With DFT (r2SCAN), we obtain for calcium dioxide (No. 15) an ω_max of 892 cm^-1, a DOS-weighted average phonon frequency ωav of 339 cm^-1, a θD (from mean phonon frequency) of 651 K, a largest phonon band gap of 388 cm^-1, a ZPVE of 63.1 meV/atom and a specific heat cv at 298 K of 0.825 J/g·K. With r²SCAN + spin-orbit coupling, we obtain for free holes in rubidium lanthanum oxide RbLaO2 (No. 166) a Seebeck coefficient α for a doping density of 1e+18/cm³ at 600 K of 809 μV K⁻¹, a Seebeck coefficient α for a doping density of 1e+19/cm³ at 600 K of 611 μV K⁻¹, a Seebeck coefficient α for a doping density of 1e+20/cm³ at 600 K of 414 μV K⁻¹ and a Seebeck coefficient α for a doping density of 1e+21/cm³ at 600 K of 226 μV K⁻¹.